Calculated properties

r²SCAN gives Ge interstitial in a-Ti37Al27C36 (largest interstitial voids as initial sites, relaxed, arithmetic mean over sites) (remark: a learned potential made the glass) a magnetic moment of Ge at the saddle point of the lowest-barrier hop of 0.0 μB and a NN distance of Ge (saddle point, lowest-barrier hop) of 2.38 Å.

RPBE//r²SCAN+rVV10 gives the etch step (*O)3GeF + HCl(g) → (*O)2GeClF + *OH (HCl breaking the Ge-O back bond; Ge in place of the reacting Si atom) on SiO2(101) surface in the α-cristobalite phase with a silanol number of 4.9 OH/nm² (single silanols) (simulation cell of 1.63 nm²) (remark: r2SCAN+rVV10 missed its lab check on barriers) an intrinsic activation barrier (referenced to the adsorbed reactants) of 0.92 eV, a ΔE‡ measured from the separated reactants of 0.97 eV, a reverse activation energy of 0.56 eV and an overall energy barrier (largest rise from any state to a later one) of 0.97 eV.

r²SCAN on r²SCAN+rVV10 geometries gives a free-standing (001) film of 6 cation layers cut from polar orthorhombic (Pca21) ZrO2 (polar axis c, with 2 H2O taken up on each face and 1 × (H⁺ taken off on the positive face and H⁺ added on the negative face) per 27 Å² cell) (remark: not checked against measurements; rough, as the bare film leaves this phase) a cumulative H2O adsorption energy per cell on the initially bare film (negative if energetically favoured) of -6.067 eV.

LAK on r²SCAN geometries gives an O atom (bonded to 1 In and 2 Ga; 2.80 Å from the defect) at an O vacancy holding one H (charge +1; as H on metal; the missing O was bonded to 2 In and 1 Ga; nearest metals Ga at 1.8 Å, In at 2.3 Å, In at 2.7 Å, Zn at 3.2 Å and In at 3.5 Å) in amorphous InGaZnO4 with a low mass density of 4.75 g cm⁻³ (remark: such values missed their lab check; a learned potential made the glass) a NQCC C_Q for ¹⁷O of 5.07 MHz.

r²SCAN-D4//PBE0-D3(BJ) predicts that the gas-phase reaction In(iBu)3 → InH(iBu)2 + Me2C=CH2 (remark: not checked against measurements) has an enthalpy change of the reaction at 298 K of 82.9 kJ/mol.

DD-r²SCAN predicts that the oxygen vacancy in alpha-Al2O3 (R-3c) (total magnetization (μB): 1 for q = -1, 0 for q = -2) (remark: one charge is never the lowest (negative U)) has an ε(-1/-2) − Ev of 9.11 eV and an Ec − ε(-1/-2) of 1.04 eV.

scalar-relativistic PBE0 predicts that a pair of neutral Nb and Tc atoms in vacuum (lowest-energy state found, zero impact parameter, as a function of c.m. collision energy) (remark: not checked against measurements) has a distance of closest approach r0 at E = 1 eV of 1.583 Å, a distance of closest approach r0 at E = 3 eV of 1.543 Å, a distance of closest approach r0 at E = 10 eV of 1.450 Å, a distance of closest approach r0 at E = 30 eV of 1.308 Å, a distance of closest approach r0 at E = 100 eV of 1.104 Å and a distance of closest approach r0 at E = 300 eV of 0.900 Å.

RPBE predicts that B substituting for Si at the Σ3 (112)[1-10] symmetric tilt grain boundary in fluorite CoSi2 (one solute atom per 1.04 nm²) (remark: not checked against measurements; the fracture surfaces are metastable) has a change in Griffith work of interfacial separation per solute atom (Rice-Wang, negative if embrittling), solute kept at the site where cleavage finds it of -0.09 eV.

B3LYP-D4/C-PCM with 12 explicit outer waters gives the aqueous [Ru(C6H5N3)(H2O)5]³⁺ ion (octahedral, doublet, ligand bound by 1 ring N, protonated at ring N; ligand, in any protonation state: benzotriazole) (remark: a structure keeps a stray imaginary mode) an average Ru–N(ring) bond length of 2.013 Å, a mean bond length ⟨Ru–Ow⟩ of 2.065 Å, a H-bond count with outer waters (solute as donor) of 11 and a number of hydrogen bonds accepted from outer-sphere water molecules of 1.

r²SCAN gives an O atom (bonded to 1 In, 1 Ga and 1 Zn; 3.19 Å from the defect) at an O vacancy holding one H (charge -1; as H on metal; the missing O was bonded to 1 In and 2 Zn; nearest metals Zn at 1.6 Å, Zn at 1.9 Å, In at 2.0 Å, Zn at 3.0 Å and Zn at 3.1 Å) in In-Ga-Zn oxide (amorphous, 1:1:2 metal atomic ratio) (remark: not checked against measurements; a learned potential made the glass; it may ionize in a larger cell; metals trap two of the electrons, and in HSE06 such forms are almost never as stable as charge +1; without the cell's charged background, about 0.2 eV higher per unit of positive charge; with the core hole its sign may differ) an initial-state O 1s core-level binding energy shift relative to the O average in the defect-free film of -0.24 eV and an initial-state chemical shift of the O 1s XPS binding energy from the same atom's defect-free value of -0.08 eV.

LAK gives Sn5Ba (P6/mmm) (after r2SCAN structural relaxation) a resistivity–mean free path product for transport along a, constant-λ approximation of 9.80 ×10⁻¹⁶ Ω m², a ρ₀λ product along c (constant mean free path approximation) of 35.9 ×10⁻¹⁶ Ω m² and a ρ·λ (constant-MFP model, with ρ taken as 3/Tr σ) of 12.9 ×10⁻¹⁶ Ω m².

r²SCAN+rVV10 gives a 4-layer stack of H-MoTe2 in AbA BaB AcA CaC stacking (stacking order: bottom → top, anions: uppercase) (remark: not checked against measurements) a layer-projected weight of the conduction band minimum (CBM) on layer 1 from the bottom of 23 %, a layer-projected weight of the conduction band minimum (CBM) on layer 2 from the bottom of 43 %, a layer-projected weight of the conduction band minimum (CBM) on layer 3 from the bottom of 25 % and a layer-projected weight of the conduction band minimum (CBM) on layer 4 from the bottom of 9 %.